| Compound | Case | Functional | Remark | Bond length C-H [Å] | Bond length C-S [Å] | Height above the adsorbate-free surface's top heavy atom [Å] |
|---|---|---|---|---|---|---|
| surface of dried amorphous SiO2, with exposed Si atoms under strain and 1.4 free OH per square nanometre | C atom (in CH3O3S; bonded to 3 H and S) of reacted MeSO3H (split into CH3O3S (on Si) and H (on O)), adsorbate coverage of 0.69 per nm² | r²SCAN+rVV10 | one small patch, and a learned potential made the glass; the surface is metastable, as it has a lower form; other products may be lower | 1.09 | 1.76 | 2.4 |